DFT results

| Formula | System | Theory | Remark | Result |
|---|---|---|---|---|
| amorphous In-Ga oxide (In:Ga = 2:1) | O atom (bonded to 2 In and 1 Ga; 3.86 Å from the defect) at an O vacancy holding two H (charge 0; as two H on metals; the missing O was bonded to 1 In and 2 Ga; nearest metals Ga at 2.0 Å, Ga at 2.1 Å, In at 2.4 Å, In at 2.9 Å and Ga at 3.6 Å) | HSE06 on r²SCAN geometries | such values missed their lab check; a learned potential made the glass | ¹⁷O quadrupolar coupling constant C_Q 5.76 MHz |
| In-Zn-O in the amorphous phase (In:Zn at. ratio 2:1) | O atom (bonded to 3 In at 2.06 to 2.13 Å), no defects, quench #3 | DFT (r2SCAN) | such values missed their lab check; a learned potential made the glass | ¹⁷O quadrupolar coupling constant C_Q 5.54 MHz; EFG tensor asymmetry 0.30 |
| In-Ga-O in the amorphous phase (In:Ga at. ratio 1:5) | O atom (bonded to 1 In and 2 Ga; 3.63 Å from the defect) at interstitial H (charge -1; as a hydroxyl; nearest metals Ga at 2.6 Å, In at 2.7 Å, Ga at 2.8 Å, Ga at 2.9 Å and Ga at 3.2 Å) | HSE06 on r²SCAN geometries | such values missed their lab check; a learned potential made the glass; metals trap two of the electrons, and in HSE06 such forms are almost never as stable as charge +1; includes a lasting rearrangement of the glass | ¹⁷O quadrupolar coupling constant C_Q 5.83 MHz |
| amorphous indium gallium zinc oxide with an atomic ratio of In:Ga:Zn = 2:3:1 | O atom (bonded to 2 In and 1 Ga at 1.86 to 2.14 Å) (the 2nd highest in coupling of 3 such), no defects, quench #3 | DFT (r2SCAN) | such values missed their lab check; a learned potential made the glass | ¹⁷O quadrupolar coupling constant C_Q 4.38 MHz; EFG tensor asymmetry 0.54 |
| amorphous indium gallium zinc oxide with an atomic ratio of In:Ga:Zn = 3:1:1 | O atom (bonded to 3 In and 1 Zn; 3.36 Å from the defect) at an O vacancy (charge +2; the missing O was bonded to 2 In and 1 Ga; nearest metals Ga at 2.1 Å, In at 2.2 Å, In at 2.3 Å, In at 3.1 Å and Zn at 3.4 Å) | DFT (r2SCAN) | such values missed their lab check; a learned potential made the glass; the sign means little, as η is near 1 | ¹⁷O quadrupolar coupling constant C_Q -3.15 MHz; EFG tensor asymmetry 0.96 |
| amorphous indium gallium zinc oxide with an atomic ratio of In:Ga:Zn = 3:2:1 | O atom (bonded to 1 In and 2 Ga; 2.50 Å from the defect) at an O vacancy holding one H (charge +1; as H on metal; the missing O was bonded to 1 In, 1 Ga and 1 Zn; nearest metals Ga at 1.8 Å, Zn at 1.9 Å, In at 2.3 Å, Ga at 3.2 Å and Ga at 3.5 Å) | HSE06 on r²SCAN geometries | such values missed their lab check; a learned potential made the glass | ¹⁷O quadrupolar coupling constant C_Q 5.93 MHz |
| amorphous In-Zn oxide (In:Zn = 1:5) | O atom (bonded to 2 In and 2 Zn; 2.50 Å from the defect) at an O vacancy (charge +2; the missing O was bonded to 4 Zn; nearest metals Zn at 2.0 Å, Zn at 2.1 Å, Zn at 2.3 Å, Zn at 2.5 Å and Zn at 3.3 Å) | LAK on r²SCAN geometries | such values missed their lab check; a learned potential made the glass; includes a lasting rearrangement of the glass | ¹⁷O quadrupolar coupling constant C_Q 2.97 MHz |
| amorphous In-Ga oxide (In:Ga = 1:1) | O atom (bonded to 3 In and 1 Ga; 3.31 Å from the defect) at an O vacancy holding one H (charge -1; as H on metal; the missing O was bonded to 2 In and 2 Ga; nearest metals Ga at 1.9 Å, In at 2.1 Å, In at 2.2 Å, Ga at 2.3 Å and Ga at 3.6 Å) | DFT (r2SCAN) | such values missed their lab check; a learned potential made the glass; metals trap two of the electrons, and in HSE06 such forms are almost never as stable as charge +1 | ¹⁷O quadrupolar coupling constant C_Q -2.02 MHz; EFG tensor asymmetry 0.49 |
| In-Zn-O in the amorphous phase (In:Zn at. ratio 1:2) | O atom (bonded to 1 In and 3 Zn; 3.69 Å from the defect) at an O vacancy with one H 2.9 Å away (charge -1; as H on metal; the missing O was bonded to 4 Zn; the metals nearest to the vacant site are Zn at 1.5 Å, Zn at 1.6 Å, Zn at 1.8 Å, Zn at 2.3 Å and Zn at 3.2 Å) | DFT (r2SCAN) | such values missed their lab check; a learned potential made the glass; it may ionize in a larger cell; metals trap two of the electrons, and in HSE06 such forms are almost never as stable as charge +1 | ¹⁷O quadrupolar coupling constant C_Q -1.40 MHz; EFG tensor asymmetry 0.88 |
| amorphous indium gallium zinc oxide with an atomic ratio of In:Ga:Zn = 2:1:3 | O atom (bonded to 3 In and 1 Zn; 2.61 Å from the defect) at an O vacancy holding one H (charge +1; as H on metal; the missing O was bonded to 3 In and 1 Zn; nearest metals In at 2.0 Å, In at 2.1 Å, Zn at 2.5 Å, In at 2.6 Å and Zn at 3.2 Å) | LAK on r²SCAN geometries | such values missed their lab check; a learned potential made the glass | ¹⁷O quadrupolar coupling constant C_Q -2.93 MHz |
| amorphous indium gallium zinc oxide with an atomic ratio of In:Ga:Zn = 1:4:1 | O atom (bonded to 2 Ga and 1 Zn; 2.28 Å from the defect) at an O vacancy with one H 3.1 Å away (charge -1; as H on metal; the missing O was bonded to 3 Ga; the metals nearest to the vacant site are Ga at 1.6 Å, Ga at 2.3 Å, Ga at 2.6 Å, Ga at 3.0 Å and Zn at 3.2 Å) | LAK on r²SCAN geometries | such values missed their lab check; a learned potential made the glass; it may ionize in a larger cell; metals trap two of the electrons, and in HSE06 such forms are almost never as stable as charge +1; includes a lasting rearrangement of the glass | ¹⁷O quadrupolar coupling constant C_Q 4.79 MHz |
| amorphous InGaZnO4 (cooled at 3 K/ps) | O atom (bonded to 2 Ga and 1 Zn; 3.91 Å from the defect) at interstitial H (charge -1; as a hydroxyl; nearest metals Zn at 2.5 Å, In at 2.5 Å, Zn at 2.5 Å, In at 2.6 Å and Zn at 2.6 Å) | HSE06 on r²SCAN geometries | such values missed their lab check; a learned potential made the glass; it may ionize in a larger cell; metals trap two of the electrons, and in HSE06 such forms are almost never as stable as charge +1; includes a lasting rearrangement of the glass; the sign means little, as η is near 1 | ¹⁷O quadrupolar coupling constant C_Q 5.09 MHz |